Computed values

compound  functional  remark  energy change on adsorbing an isolated atom on the surface (negative if bound) [eV]
isolated Ru adatom on 2 ML of pseudomorphic Ag on Mo(110)  RPBE  the same calculation in r2SCAN+rVV10 missed its lab check on metal adatoms; the added element's arrangement is assumed  -2.331
adsorbed Pt monomer on clean α-Al2O3(0001)  HSE06+D3(BJ)//r2SCAN+rVV10  the same calculation in r2SCAN+rVV10 missed its lab check on metal adatoms  -2.239
single Co adatom on one layer of pseudomorphic Cu on Ru(0001)  r2SCAN+rVV10  this method missed its lab check on metal adatoms; the added element's arrangement is assumed  -3.255
isolated Sn adatom on single-layer MoS2  r2SCAN+rVV10  this method missed its lab check on metal adatoms; functionals disagree on its spin  -1.187
single W adatom on one layer of pseudomorphic Zn on Cu(111)  DFT-PBEsol  the same calculation in r2SCAN+rVV10 missed its lab check on metal adatoms; the adatom is metastable, as it's lower once it enters or rearranges the surface; functionals disagree on its spin; the added element's arrangement is assumed  -3.982
isolated Rh adatom on Rh(111) with in-surface Sb at a concentration of 1/4 ML  r2SCAN+rVV10  this method missed its lab check on metal adatoms; the slab's magnetism may be an artefact; the added element's arrangement is assumed  -3.800
Co adatom on C-covered Co(0001) (θ = 0.25 ML)  r2SCAN+rVV10  this method missed its lab check on metal adatoms; the added element's arrangement is assumed  -4.845
individual Ir atom on an uncovered MgO(100) substrate  rev-vdW-DF2  the same calculation in r2SCAN+rVV10 missed its lab check on metal adatoms  -2.182
individual Ir atom on an uncovered InAs(110) substrate  DFT-PBEsol  the same calculation in r2SCAN+rVV10 missed its lab check on metal adatoms; the adatom is metastable, as it's lower once it enters or rearranges the surface; it lies within the top layers, so is no ordinary adatom  -5.989
adsorbed Ni monomer on clean NiSi(010) (Miller indices referred to the Pnma cell with shortest edge b)  r2SCAN+rVV10  this method missed its lab check on metal adatoms; the thin slab distorts; the surface is metastable, as it has a lower form  -5.393
single Ru adatom on the W(110) surface whose outermost layer is one-quarter Bi  r2SCAN+rVV10  this method missed its lab check on metal adatoms; the adatom is metastable, as it's lower once it enters or rearranges the surface; probably depends on the cell's size; the added element's arrangement is assumed  -5.590
a single Ag adatom on Pd(100)  r2SCAN+rVV10  this method missed its lab check on metal adatoms; the slab's magnetism may be an artefact  -3.121
a single B adatom on bare TiN(100)  r2SCAN+rVV10  not checked against measurements; the program warned about an electronic state  -4.807
single Ru adatom on the Ta(110) surface whose outermost layer is one-quarter Zr  RPBE  the same calculation in r2SCAN+rVV10 missed its lab check on metal adatoms; the added element's arrangement is assumed  -6.593
a single Al adatom on bare RuAl(110)  r2SCAN+rVV10  this method missed its lab check on metal adatoms; the program warned about an electronic state; the slab's magnetism may be an artefact  -4.535
a single Ti adatom on bare tetragonal W2N(001), of the β-Mo2N type  rev-vdW-DF2  the same calculation in r2SCAN+rVV10 missed its lab check on metal adatoms; the adatom is metastable, as it's lower once it enters or rearranges the surface; the surface is metastable, as it has a lower form  -5.102